Compound; Method; Remark; Hole barrier [eV]
crystalline MoN–a-HfSiO4 interface, with 2 interfacial O atoms per nm²; r2SCAN with HSE06 band edges; "a learned potential made the glass; doubtful"; 4.006